Computed values

HSEsol gives ordered Hf0.5Ti0.5Se2 [C2] (remark: doubtful: it includes the strain energy of another functional's geometry) an E − E(C2/m ordering) of 0.565 meV/atom.